DFT results

Task: estimate the r2SCAN+rVV10 result for amorphous Si–B–Ca–O–N (36.3 at.% Si, 2.5 at.% B, 2.5 at.% Ca, 18.8 at.% O and 40 at.% N) (remark: a learned potential made the glass).
Answer: cv (harmonic, 100 K) 0.190 kJ/(kg K), cv (harmonic, 150 K) 0.342 kJ/(kg K), cv (harmonic, 200 K) 0.480 kJ/(kg K), cv (harmonic, 250 K) 0.601 kJ/(kg K), cv (harmonic, 300 K) 0.703 kJ/(kg K) and cv (harmonic, 400 K) 0.858 kJ/(kg K)

Task: estimate the r2SCAN+rVV10 result for amorphous Si–Mg–Ca–O–N (24.1 at.% Si, 14.1 at.% Mg, 3.3 at.% Ca, 44.5 at.% O and 14 at.% N) (remark: a learned potential made the glass).
Answer: cv (harmonic, 500 K) 0.988 kJ/(kg K) and cv (harmonic, 600 K) 1.04 kJ/(kg K)

Task: estimate the r2SCAN+rVV10 result for amorphous Hf50La39Si11 oxynitride with 26% N (remark: a learned potential made the glass).
Answer: cv (harmonic, 100 K) 0.136 kJ/(kg K), cv (harmonic, 150 K) 0.194 kJ/(kg K), cv (harmonic, 200 K) 0.237 kJ/(kg K), cv (harmonic, 250 K) 0.268 kJ/(kg K), cv (harmonic, 300 K) 0.292 kJ/(kg K) and cv (harmonic, 400 K) 0.322 kJ/(kg K)

Task: estimate the r²SCAN result for amorphous CuZr (atomic ratio Cu:Zr = 58.6:41.4) (remark: a learned potential made the glass).
Answer: cv (harmonic, 100 K) 0.228 kJ/(kg K), cv (harmonic, 150 K) 0.277 kJ/(kg K), cv (harmonic, 200 K) 0.299 kJ/(kg K), cv (harmonic, 250 K) 0.311 kJ/(kg K), cv (harmonic, 300 K) 0.317 kJ/(kg K) and cv (harmonic, 400 K) 0.324 kJ/(kg K)

Task: estimate the r2SCAN+rVV10 result for amorphous Si53Zr21La14P12 oxide (remark: a learned potential made the glass).
Answer: cv (harmonic, 100 K) 0.219 kJ/(kg K), cv (harmonic, 150 K) 0.329 kJ/(kg K), cv (harmonic, 200 K) 0.417 kJ/(kg K), cv (harmonic, 250 K) 0.488 kJ/(kg K), cv (harmonic, 300 K) 0.546 kJ/(kg K) and cv (harmonic, 400 K) 0.632 kJ/(kg K)

Task: estimate the r2SCAN+rVV10 result for amorphous GeAsSe (atomic ratio Ge:As:Se = 31:19:50) (remark: a learned potential made the glass).
Answer: cv (harmonic, 100 K) 0.222 kJ/(kg K), cv (harmonic, 150 K) 0.268 kJ/(kg K), cv (harmonic, 200 K) 0.290 kJ/(kg K), cv (harmonic, 250 K) 0.302 kJ/(kg K), cv (harmonic, 300 K) 0.310 kJ/(kg K) and cv (harmonic, 400 K) 0.317 kJ/(kg K)

Q: What does r2SCAN+rVV10 give for amorphous SnGeSe (atomic ratio Sn:Ge:Se = 10:26:64) (remark: a learned potential made the glass)?
A: The cv (harmonic, 100 K) is 0.212 kJ/(kg K), the cv (harmonic, 150 K) is 0.253 kJ/(kg K), the cv (harmonic, 200 K) is 0.273 kJ/(kg K), the cv (harmonic, 250 K) is 0.284 kJ/(kg K), the cv (harmonic, 300 K) is 0.291 kJ/(kg K) and the cv (harmonic, 400 K) is 0.297 kJ/(kg K).

Task: estimate the r2SCAN+rVV10 result for amorphous AgSe (atomic ratio Ag:Se = 5:95) (remark: a learned potential made the glass).
Answer: cv (harmonic, 500 K) 0.305 kJ/(kg K) and cv (harmonic, 600 K) 0.307 kJ/(kg K)

Q: What does r²SCAN give for amorphous FeNbB (atomic ratio Fe:Nb:B = 60:15:25) (remark: a learned potential made the glass)?
A: The cv (harmonic, 500 K) is 0.464 kJ/(kg K) and the cv (harmonic, 600 K) is 0.474 kJ/(kg K).

Task: estimate the r2SCAN+rVV10 result for amorphous In15Sn13.8Zn10.6O60.6 (remark: a learned potential made the glass).
Answer: cv (harmonic, 100 K) 0.175 kJ/(kg K), cv (harmonic, 150 K) 0.253 kJ/(kg K), cv (harmonic, 200 K) 0.313 kJ/(kg K), cv (harmonic, 250 K) 0.357 kJ/(kg K), cv (harmonic, 300 K) 0.389 kJ/(kg K) and cv (harmonic, 400 K) 0.428 kJ/(kg K)

Task: estimate the r2SCAN+rVV10 result for amorphous In17Zn17Ga4.3Sn4.3O57.4 (remark: a learned potential made the glass).
Answer: cv (harmonic, 100 K) 0.189 kJ/(kg K), cv (harmonic, 150 K) 0.272 kJ/(kg K), cv (harmonic, 200 K) 0.335 kJ/(kg K), cv (harmonic, 250 K) 0.381 kJ/(kg K), cv (harmonic, 300 K) 0.413 kJ/(kg K) and cv (harmonic, 400 K) 0.453 kJ/(kg K)

Q: What does r2SCAN+rVV10 give for amorphous Ta12.6Al12Ti8.6O66.8 (remark: a learned potential made the glass)?
A: The cv (harmonic, 500 K) is 0.526 kJ/(kg K) and the cv (harmonic, 600 K) is 0.549 kJ/(kg K).

Task: estimate the r²SCAN result for amorphous FeZrCoSi (atomic ratio Fe:Zr:Co:Si = 74:13:6:7) (remark: a learned potential made the glass; some cells are partly ordered).
Answer: cv (harmonic, 100 K) 0.235 kJ/(kg K), cv (harmonic, 150 K) 0.315 kJ/(kg K), cv (harmonic, 200 K) 0.356 kJ/(kg K), cv (harmonic, 250 K) 0.378 kJ/(kg K), cv (harmonic, 300 K) 0.391 kJ/(kg K) and cv (harmonic, 400 K) 0.405 kJ/(kg K)

Task: estimate the r2SCAN+rVV10 result for Ta2O5-Bi2O3-ZnO-Al2O3 glass (22.9 mol% Bi2O3, 16.5 mol% ZnO and 7.3 mol% Al2O3, balance Ta2O5) (remark: a learned potential made the glass).
Answer: cv (harmonic, 100 K) 0.134 kJ/(kg K), cv (harmonic, 150 K) 0.191 kJ/(kg K), cv (harmonic, 200 K) 0.234 kJ/(kg K), cv (harmonic, 250 K) 0.266 kJ/(kg K), cv (harmonic, 300 K) 0.290 kJ/(kg K) and cv (harmonic, 400 K) 0.322 kJ/(kg K)

Task: estimate the r2SCAN+rVV10 result for amorphous Sb7Te79S14 (remark: a learned potential made the glass).
Answer: cv (harmonic, 100 K) 0.178 kJ/(kg K), cv (harmonic, 150 K) 0.197 kJ/(kg K), cv (harmonic, 200 K) 0.206 kJ/(kg K), cv (harmonic, 250 K) 0.210 kJ/(kg K), cv (harmonic, 300 K) 0.213 kJ/(kg K) and cv (harmonic, 400 K) 0.215 kJ/(kg K)

Q: What does r2SCAN+rVV10 give for amorphous AsSbSe (atomic ratio As:Sb:Se = 18:27:55) (remark: a learned potential made the glass)?
A: The cv (harmonic, 100 K) is 0.207 kJ/(kg K), the cv (harmonic, 150 K) is 0.240 kJ/(kg K), the cv (harmonic, 200 K) is 0.255 kJ/(kg K), the cv (harmonic, 250 K) is 0.263 kJ/(kg K), the cv (harmonic, 300 K) is 0.267 kJ/(kg K) and the cv (harmonic, 400 K) is 0.272 kJ/(kg K).

Task: estimate the r²SCAN result for amorphous FeZrCo (atomic ratio Fe:Zr:Co = 68:20:12) (remark: a learned potential made the glass).
Answer: cv (harmonic, 500 K) 0.384 kJ/(kg K) and cv (harmonic, 600 K) 0.387 kJ/(kg K)

Task: estimate the r2SCAN+rVV10 result for amorphous Hf54Al46 oxynitride with 50% N (remark: a learned potential made the glass).
Answer: cv (harmonic, 500 K) 0.401 kJ/(kg K) and cv (harmonic, 600 K) 0.418 kJ/(kg K)

Q: What does r2SCAN+rVV10 give for amorphous Si–Y–B–O–N (21.5 at.% Si, 11.6 at.% Y, 8.3 at.% B, 30.5 at.% O and 28.2 at.% N) (remark: a learned potential made the glass)?
A: The cv (harmonic, 100 K) is 0.206 kJ/(kg K), the cv (harmonic, 150 K) is 0.325 kJ/(kg K), the cv (harmonic, 200 K) is 0.428 kJ/(kg K), the cv (harmonic, 250 K) is 0.513 kJ/(kg K), the cv (harmonic, 300 K) is 0.584 kJ/(kg K) and the cv (harmonic, 400 K) is 0.689 kJ/(kg K).

Q: What does r2SCAN+rVV10 give for amorphous Si78Mg22 oxynitride with 78% N (remark: a learned potential made the glass)?
A: The cv (harmonic, 100 K) is 0.196 kJ/(kg K), the cv (harmonic, 150 K) is 0.357 kJ/(kg K), the cv (harmonic, 200 K) is 0.501 kJ/(kg K), the cv (harmonic, 250 K) is 0.625 kJ/(kg K), the cv (harmonic, 300 K) is 0.729 kJ/(kg K) and the cv (harmonic, 400 K) is 0.881 kJ/(kg K).

Q: What does r2SCAN+rVV10 give for amorphous Si90Ca10 oxide (remark: a learned potential made the glass; the cells have voids)?
A: The cv (harmonic, 500 K) is 0.956 kJ/(kg K) and the cv (harmonic, 600 K) is 1.02 kJ/(kg K).

Q: What does r²SCAN give for glassy Co82Zr7B6Fe5 (remark: a learned potential made the glass; some cells are partly ordered)?
A: The cv (harmonic, 500 K) is 0.414 kJ/(kg K) and the cv (harmonic, 600 K) is 0.418 kJ/(kg K).

Task: estimate the r2SCAN+rVV10 result for amorphous B–Si–O–N (22.2 at.% B, 19.7 at.% Si, 29.1 at.% O and 29.1 at.% N) (remark: a learned potential made the glass).
Answer: cv (harmonic, 100 K) 0.231 kJ/(kg K), cv (harmonic, 150 K) 0.388 kJ/(kg K), cv (harmonic, 200 K) 0.533 kJ/(kg K), cv (harmonic, 250 K) 0.663 kJ/(kg K), cv (harmonic, 300 K) 0.777 kJ/(kg K) and cv (harmonic, 400 K) 0.960 kJ/(kg K)

Task: estimate the r2SCAN+rVV10 result for amorphous Si–Zr–O–N (30.6 at.% Si, 5.8 at.% Zr, 45.2 at.% O and 18.4 at.% N) (remark: a learned potential made the glass).
Answer: cv (harmonic, 500 K) 0.836 kJ/(kg K) and cv (harmonic, 600 K) 0.890 kJ/(kg K)

Q: What does r2SCAN+rVV10 give for amorphous Al20.3Y9.2Hf8.8O61.8 (remark: a learned potential made the glass)?
A: The cv (harmonic, 100 K) is 0.163 kJ/(kg K), the cv (harmonic, 150 K) is 0.260 kJ/(kg K), the cv (harmonic, 200 K) is 0.340 kJ/(kg K), the cv (harmonic, 250 K) is 0.403 kJ/(kg K), the cv (harmonic, 300 K) is 0.450 kJ/(kg K) and the cv (harmonic, 400 K) is 0.514 kJ/(kg K).

Task: estimate the r2SCAN+rVV10 result for amorphous Zr16.9Al11.3Hf7O64.8 (remark: a learned potential made the glass).
Answer: cv (harmonic, 100 K) 0.159 kJ/(kg K), cv (harmonic, 150 K) 0.255 kJ/(kg K), cv (harmonic, 200 K) 0.333 kJ/(kg K), cv (harmonic, 250 K) 0.393 kJ/(kg K), cv (harmonic, 300 K) 0.438 kJ/(kg K) and cv (harmonic, 400 K) 0.496 kJ/(kg K)

Q: What does r2SCAN+rVV10 give for amorphous Hf–Ba–O–N (34.4 at.% Hf, 4.7 at.% Ba, 36 at.% O and 25 at.% N) (remark: a learned potential made the glass)?
A: The cv (harmonic, 500 K) is 0.291 kJ/(kg K) and the cv (harmonic, 600 K) is 0.300 kJ/(kg K).

Q: What does r2SCAN+rVV10 give for amorphous Si65Mg35 oxynitride with 56% N (remark: a learned potential made the glass)?
A: The cv (harmonic, 100 K) is 0.223 kJ/(kg K), the cv (harmonic, 150 K) is 0.391 kJ/(kg K), the cv (harmonic, 200 K) is 0.537 kJ/(kg K), the cv (harmonic, 250 K) is 0.659 kJ/(kg K), the cv (harmonic, 300 K) is 0.759 kJ/(kg K) and the cv (harmonic, 400 K) is 0.904 kJ/(kg K).

Task: estimate the r2SCAN+rVV10 result for amorphous In73W17Al10 oxide (remark: a learned potential made the glass).
Answer: cv (harmonic, 100 K) 0.162 kJ/(kg K), cv (harmonic, 150 K) 0.234 kJ/(kg K), cv (harmonic, 200 K) 0.289 kJ/(kg K), cv (harmonic, 250 K) 0.330 kJ/(kg K), cv (harmonic, 300 K) 0.360 kJ/(kg K) and cv (harmonic, 400 K) 0.398 kJ/(kg K)

Task: estimate the r2SCAN+rVV10 result for amorphous As44Ga20Se36 (remark: a learned potential made the glass).
Answer: cv (harmonic, 100 K) 0.221 kJ/(kg K), cv (harmonic, 150 K) 0.270 kJ/(kg K), cv (harmonic, 200 K) 0.294 kJ/(kg K), cv (harmonic, 250 K) 0.306 kJ/(kg K), cv (harmonic, 300 K) 0.313 kJ/(kg K) and cv (harmonic, 400 K) 0.321 kJ/(kg K)

Task: estimate the r2SCAN+rVV10 result for amorphous BN:H (51 at.% B, 41 at.% N and 8 at.% H, density 2.849 g/cm³) (remark: a learned potential made the glass).
Answer: cv (harmonic, 500 K) 1.40 kJ/(kg K) and cv (harmonic, 600 K) 1.57 kJ/(kg K)

Q: What does r2SCAN+rVV10 give for amorphous SbTeS (atomic ratio Sb:Te:S = 15:65:20) (remark: a learned potential made the glass)?
A: The cv (harmonic, 500 K) is 0.229 kJ/(kg K) and the cv (harmonic, 600 K) is 0.230 kJ/(kg K).